Calculated properties

Calculations on Mg substituting for W at the (114)[1-10] symmetric tilt grain boundary in C11b WSi2 (one solute atom per 0.82 nm²) with RPBE (remark: not checked against measurements) yield a segregation energy from a substitutional site in bulk WSi2 (negative if bound) (most stable site) of -1.24 eV.